Computed values

* YPt2Ag (P4/mmm): r2SCAN ε2 at 3 eV excluding the intraband (Drude) term 14, ε2 at 5 eV excluding the intraband (Drude) term 9.0
* Pd4AuSe8 (F-43m): r2SCAN ε2 at 0.5 eV excluding the intraband (Drude) term 5.5, ε2 at 0.75 eV excluding the intraband (Drude) term 12, ε2 at 1 eV excluding the intraband (Drude) term 27, ε2 at 1.25 eV excluding the intraband (Drude) term 19, ε2 at 1.5 eV excluding the intraband (Drude) term 21, ε2 at 2 eV excluding the intraband (Drude) term 21
* Cs3Sn2Br5Cl2 (I4/mmm): r2SCAN+rVV10 ab-plane effective electron mass 0.17 m0, electron effective mass along [001] 11 m0
* CuCoCrF6 (P-31c): r2SCAN+U pressure coefficient of the band gap dE_g/dP -18.5 meV/GPa, computed bandgap volume deformation potential αV 1.22 eV, computed direct-gap volume deformation potential aV 1.14 eV, fractional change in magnetic moment per fractional change in volume -0.05, B 66.3 GPa
* Ir3Ga (Imm2): r2SCAN R at λ = 450 nm 60 %, R at λ = 550 nm 59 %, R at λ = 633 nm 62 %, R at λ = 650 nm 62 %
* ZnAlVO4 (Imma): r2SCAN+U minimum aluminum–oxygen bond distance d_min 1.92 Å, minimum zinc–oxygen bond distance d_min 1.97 Å, minimum vanadium–oxygen bond distance d_min 1.99 Å
* Ba4AgAu3 (Pmm2): r2SCAN average Ba Bader charge 1.18 e, average Ag Bader charge -0.97 e, average Au Bader charge -1.26 e
* Cs2TiI4F2 (C2/m): r2SCAN+rVV10 electron effective mass me* along the b direction 1.2 m0, electron effective mass at 7° from the a axis 17 m0
* BaCaZn17 (R3m): r2SCAN R at λ = 450 nm 73 %, R at λ = 550 nm 72 %, R at λ = 633 nm 69 %, R at λ = 650 nm 69 %
* ordered ZnSnSb0.5P1.5 (C2): r2SCAN+rVV10 B/G ratio 1.77, compressional wave velocity 4.89 km s⁻¹, shear-wave speed cs 2.77 km s⁻¹, mean acoustic wave velocity 3.08 km s⁻¹, θD 317 K, minimal lattice thermal conductivity (k_min) 0.69 W/m·K
* La8Bi5Te (I-4): r2SCAN+rVV10 La 5d orbital occupancy per atom 2.2, centroid of the occupied La 5d PDOS (EF = 0) -2.00 eV, La 4f orbital occupancy per atom 0.1, centroid of the occupied La 4f PDOS (EF = 0) -1.63 eV, Bi 6s orbital occupancy per atom 1.6, centroid of the occupied Bi 6s PDOS (EF = 0) -10.91 eV
* Bi3InSn2Se8 (C2/m): r2SCAN+rVV10 mh* (∥ b) 0.59 m0, hole effective mass along a direction 17° from [101] 0.71 m0, hole effective mass along a direction 9° from [10−1] 1.3 m0
* MoRu3 (Pmmn): r2SCAN Mo 4d projected DOS at the Fermi level (states/eV per Mo atom) 0.69, Ru 4d projected DOS at the Fermi level (states/eV per Ru atom) 0.95
* FeCo2Ge2 (Pmma): r2SCAN Ge 4p orbital occupancy per atom 3.0, centroid of the occupied Ge 4p PDOS (EF = 0) -4.22 eV
* NaCrPo2 (P-3m1): r2SCAN+rVV10 average volume per atom 28.4 Å³/atom
* Nb2C (Pnnm): r2SCAN minimum niobium–carbon bond distance d_min 2.17 Å
* Sr2ZnAl7 (P-4m2): r2SCAN enthalpy of formation -0.27 eV/atom
* InSn3Bi (Pnma): r2SCAN+rVV10 average volume per atom 28.8 Å³/atom
* Sr2Ag4Zn3In (P-4m2): r2SCAN mean Bader atomic volume of strontium 20.1 Å3, mean Bader atomic volume of silver 25.4 Å3, mean Bader atomic volume of zinc 19.4 Å3, mean Bader atomic volume of indium 25.1 Å3
* MnV3O8 (C2): HSE06 maximum absolute site-projected moment within Mn spheres 3.99 μB, maximum absolute site-projected moment within V spheres 0.67 μB
* KAsOF4 (P21/c): r2SCAN pressure coefficient of the band gap dE_g/dP -7.6 meV/GPa, computed bandgap volume deformation potential αV 0.12 eV, computed direct-gap volume deformation potential aV -0.97 eV, B 16.4 GPa
* CoSeO4·5H2O (P-1): r2SCAN+U+rVV10 mean Bader atomic volume of cobalt 9.2 Å3, mean Bader atomic volume of hydrogen 1.7 Å3, mean Bader atomic volume of selenium 8.5 Å3, mean Bader atomic volume of oxygen 16.6 Å3
* C14H17N5 (P-1): r2SCAN+rVV10 enthalpy of formation -0.06 eV/atom
* Pt9AuSn2 (P4/mmm): r2SCAN ε2 at 0.5 eV excluding the intraband (Drude) term 52, ε2 at 0.75 eV excluding the intraband (Drude) term 43, ε2 at 1 eV excluding the intraband (Drude) term 28, ε2 at 1.25 eV excluding the intraband (Drude) term 33, ε2 at 1.5 eV excluding the intraband (Drude) term 45, ε2 at 2 eV excluding the intraband (Drude) term 32